First-principles data

Q: What does r²SCAN+rVV10 with HSE06 band edges give for interstitial sulfur in KTbS2 (R-3m, #166) (under the most favorable growth conditions for the defect) (remark: further charges may be stable)?
A: The formation energy at the VBM for charge state +3 is 1.07 eV, the formation energy at the VBM for charge state +2 is 0.59 eV, the formation energy at the VBM for charge state +1 is 1.01 eV, the formation energy at the VBM for charge state 0 is 1.48 eV and the formation energy at the VBM for charge state -2 is 7.48 eV.

Q: What does r²SCAN with HSE06 band edges give for oxygen-site fluorine in Zn4V2O9 (P2_1, #4) (Wyck. 2a, frac. coords. 0.01 0.18 0.08, most defect-favoring growth limit)?
A: The formation energy at the VBM for charge state +1 is -2.13 eV and the formation energy at the VBM for charge state 0 is 0.79 eV.

Q: What does r²SCAN with HSE06 band edges give for a vacancy on the strontium sublattice in Sr2Sc2(B2O5)(BO3)2 (P-1, #2) (under the most favorable growth conditions for the defect) (remark: further charges may be stable)?
A: The formation energy at the VBM for charge state -1 is 4.93 eV and the formation energy at the VBM for charge state -2 is 6.88 eV.

Q: What does r²SCAN with HSE06 band edges give for hydrogen in an interstitial position in CuAu-ordered GaAs0.5P0.5 (P-4m2, #115) (under the most favorable growth conditions for the defect)?
A: The formation energy at the VBM for charge state +1 is 1.22 eV and the formation energy at the VBM for charge state -1 is 3.29 eV.